Calculated properties

DFT-PBEsol predicts that GaNaPH (#186) has a lowest q = 0 optical phonon frequency ν_opt (minus sign if imaginary) of 58.16 1/cm, a lowest photon energy hν with α ≥ 10 μm⁻¹ of 2.776 eV, a reflectance (589 nm) of 27.78 %, a 589 nm refractive index of 3.229, an imaginary part of the refractive index at 589 nm of 0.007 and a 193 nm refractive index of 1.749.
rVV10 gives CaRuAs (P4/nmm) a lowest q = 0 optical phonon frequency ν_opt (minus sign if imaginary) of 125.0 1/cm.
MACE-MPA-0 (machine-learned potential) predicts that WTaB (#127) has a lowest q = 0 optical phonon frequency ν_opt (minus sign if imaginary) of -28.28 1/cm.
DFT (LDA) predicts that Si2GeSn (Pmm2) (+4.5% biaxial strain in the (001) plane, other dimensions held) has a lowest q = 0 optical phonon frequency ν_opt (minus sign if imaginary) of 83.97 1/cm.
DFT-PBEsol predicts that ordered Cd₀.₆Hg₀.₄S (#44) has a lowest q = 0 optical phonon frequency ν_opt (minus sign if imaginary) of 24.33 1/cm.
CHGNet 0.3.0 (machine-learned potential) gives nickeline (nickel arsenide) (#194) (+2.25% biaxial (0001) strain at constant perpendicular cell length) a lowest q = 0 optical phonon frequency ν_opt (minus sign if imaginary) of -74.05 1/cm.
DFT-HSE06 gives SnAuRhTi (#216) a lowest q = 0 optical phonon frequency ν_opt (minus sign if imaginary) of 51.09 1/cm.
r2SCAN+D3(BJ) predicts that C₁₁H₁₅CuCl₂N₂O₂ (#1) has a lowest q = 0 optical phonon frequency ν_opt (minus sign if imaginary) of 35.36 1/cm.
SevenNet-0 (machine-learned potential) predicts that Ba2GaAgO4 (P4/mmm) has a lowest q = 0 optical phonon frequency ν_opt (minus sign if imaginary) of 69.64 1/cm.
PET-MAD-S 1.6 (machine-learned potential) gives Cd₃BeSe₂Te₂ (#25) a lowest q = 0 optical phonon frequency ν_opt (minus sign if imaginary) of 30.34 1/cm.
DFT-PBEsol predicts that Co₇W (#225) has a lowest q = 0 optical phonon frequency ν_opt (minus sign if imaginary) of 93.36 1/cm.
MACE-MPA-0 (machine-learned potential) predicts that Sn5Ge2Pb3 (R3m) has a lowest q = 0 optical phonon frequency ν_opt (minus sign if imaginary) of 16.06 1/cm.
MACE-MPA-0 (machine-learned potential) predicts that VRhCoNi (Pmmm) has a lowest q = 0 optical phonon frequency ν_opt (minus sign if imaginary) of 152.3 1/cm.
PET-OMat-S (machine-learned potential) gives Hf5Al3 (I4/mcm) a lowest q = 0 optical phonon frequency ν_opt (minus sign if imaginary) of 61.31 1/cm.
PET-OMat-S (machine-learned potential) predicts that CsRbCa2P2 (P4mm) has a lowest q = 0 optical phonon frequency ν_opt (minus sign if imaginary) of 48.12 1/cm.
PET-OMAD-S (machine-learned potential) predicts that MoV₂Se₈ (#35) has a lowest q = 0 optical phonon frequency ν_opt (minus sign if imaginary) of -71.94 1/cm.